First-principles data

compound & system & functional & Wiberg bond order from Sb to the ligand's phosphoryl O & WBI_min(Sb–OH) & highest Wiberg bond index (WBI) between Sb and a hydroxide ligand & Wiberg bond index (WBI) of the Sb–water bond \\
\hline
[Sb(HPO4)(OH)2(H2O)]⁻ in aqueous solution & seesaw, singlet, ligand bound by 1 phosphoryl O, protonated at phosphoryl O; ligand, in any protonation state: phosphate & ωB97M-V/SMD//B3LYP-D4 with no outer waters & 0.55 & 0.65 & 0.75 & 0.16 \\